crystal  symmetry  system  functional  DOS within ~0.4 eV of E_F [states/eV per atom]
Rh2Pt7  P-31m, #162  neutral V_Pt (next to 10 Pt and 2 Rh), 27-atom cell  HSE06 hybrid DFT  1.060